Task: estimate the HSE06 (partly with r2SCAN force constants) + T-matrix and Boltzmann transport result for Ru on Si's site in 3C-SiC in F-43m (neutral, 1e20 defects/cm³) (remark: the same calculation in r2SCAN missed its lab check; from a small supercell, whose images affect the defect strongly).
Answer: average mass-only phonon-defect scattering rate at 2 THz 0.55 ns⁻¹, average mass-only phonon-defect scattering rate at 3 THz 4.0 ns⁻¹, average mass-only phonon-defect scattering rate at 4 THz 24 ns⁻¹, average mass-only phonon-defect scattering rate at 6 THz 340 ns⁻¹, average mass-only phonon-defect scattering rate at 8 THz 92 ns⁻¹ and average mass-only phonon-defect scattering rate at 12 THz 57 ns⁻¹